First-principles data

hybrid DFT (HSE06) predicts that MgV₄O₁₀ in Amm2 has a magnetic moment per atom of 0.00 Bohr magnetons per atom.